Computed values

InGaZnO4 (IGZO) (space group #10), Zn(Ga)–H(i) pair, Ga and Zn ordered in rows, charge 0, atom: Zn with 5 O at 1.94 to 2.17 Å, part of the defect by HSE06 ΔSCF on r2SCAN geometries (remark: such values missed their lab check, which had only other elements) -> Zn 2p binding energy shift with respect to the pristine bulk 0.08 eV